YF3(010) slab with one more YF3 unit, reaction Y(CH3)3* → Y(CH3)3(g) at the added Y atom (originally bonded to 6 F), 1.66 nm² cell
functional: HSE06-D3(BJ)//r2SCAN+rVV10
remark: not checked against measurements
desorption energy of the volatile etch product: 2.61 eV